First-principles data

We ran transition-state theory on ωB97M-V//r²SCAN+rVV10 on triethylaluminium adsorbed on a full inhibitor layer of (dimethylamino)trimethylsilane (bound by SiMe3(NMe2) + H* → SiC3H9* + C2H7N; 2.8 per nm²) on OH-terminated amorphous SiO2 (4.1 OH nm⁻²) (1.45 nm² surface unit cell) (remark: not checked against measurements; one patch of a glass that a learned potential made; the slab has a lower form; with estimated vibrations) and found that its Arrhenius activation energy Ea,des for desorption of the intact molecule, T = 250 °C is 0.68 eV, its decadic logarithm of the molecular desorption rate constant in s⁻¹ at 150 °C is 9.4, its decadic logarithm of the molecular desorption rate constant in s⁻¹ at 250 °C is 11.0 and its decadic logarithm of the molecular desorption rate constant in s⁻¹ at 350 °C is 12.0.